Q: What does DFT (r2SCAN) give for an ordered alloy with Ga on 1 of 16 Si sites in Si in Fd-3m (neutral Si15Ga cell of symmetry F-43m) (remark: good to about 1 Å³)?
A: The ΔV per Ga atom vs. the undoped host is 2.9 Å3.